Computed values

We ran r2SCAN+rVV10//rev-vdW-DF2 on CH3CH2I adsorbed on CO-precovered Ir(111) with 7.8 CO per nm² (surface cell area 1.03 nm²) (remark: the same calculation in rev-vdW-DF2 missed its lab check on clean surfaces; the layer rearranges into a higher form than its reference, and a lower one may exist) and found that its surface binding energy of the adsorbate, E_b (negative if bound) is -1.05 eV and its weakening of adsorption relative to the clean surface (positive if weaker) is 0.37 eV.
When RhCp(CO)2 adsorbed on Rh(211) precovered with 7.9 NH per nm² (1.78 nm² cell) is calculated with optB88-vdW//rev-vdW-DF2 (remark: the same calculation in rev-vdW-DF2 missed its lab check on clean surfaces; an adsorbate's ring lies on the surface, and has nearly left its metal), the surface binding energy of the adsorbate, E_b (negative if bound) is -2.85 eV.
We ran RPBE//rev-vdW-DF2 on CH3CHO on the Al/Cu-terminated η2-CuAl(001) surface, with a the longest and b the shortest cell axis (remark: the same calculation in rev-vdW-DF2 missed its lab check) and found that its surface binding energy of the adsorbate, E_b (negative if bound) is -1.22 eV and its formation energy (gas-phase references: CH4, H2O, H2) is 1.49 eV.
When SiH2I2 adsorbed on Si-terminated PtSi(011) (axes b < a < c) precovered with 3.8 CH3 per nm² (surface cell area 1.58 nm²) is calculated with r2SCAN+rVV10//rev-vdW-DF2 (remark: the same calculation in rev-vdW-DF2 missed its lab check on clean surfaces), the surface binding energy of the adsorbate, E_b (negative if bound) is -0.62 eV.
We ran RPBE-D3//r2SCAN+rVV10 on OH on the (101) surface of α-cristobalite SiO2 carrying 4.9 NH2 groups per nm² (0.61 intact molecules per nm²) (remark: not checked against measurements; the surface is metastable, as it has a lower form; at best metastable, as a reacted form is lower in r2SCAN+rVV10) and found that its adsorption energy, negative when adsorption is favourable is -0.45 eV.
When TaF5(ads) on Al3Ta(110) (Al-term., 2.9 C2H5/nm² preadsorbed) (surface cell area 1.4 nm²) is calculated with RPBE//rev-vdW-DF2 (remark: the same calculation in rev-vdW-DF2 missed its lab check on clean surfaces), the surface binding energy of the adsorbate, E_b (negative if bound) is -0.65 eV and the weakening of adsorption relative to the clean surface (positive if weaker) is 0.23 eV.
When O2 on Ru(0001) + 3.1 Me-amd/nm² precoverage (1.59 nm² cell, Me-amd: N,N'-dimethylacetamidinate) is calculated with optB88-vdW//rev-vdW-DF2 (remark: the same calculation in rev-vdW-DF2 missed its lab check on clean surfaces), the surface binding energy of the adsorbate, E_b (negative if bound) is -2.64 eV.
We ran rev-vdW-DF2 on AlEt3 adsorbed on bare Al(111) (coverage 0.91 per nm², intact) (remark: the same calculation in r2SCAN+rVV10 missed its lab check; counts from the monomer, though the vapour can be largely dimers) and found that its adsorption energy, negative when adsorption is favourable is -0.88 eV.